compound  space group  functional  ΔEf [eV per atom]
tetragonal Ba2Bi  I4/mmm  r2SCAN+rVV10  -0.83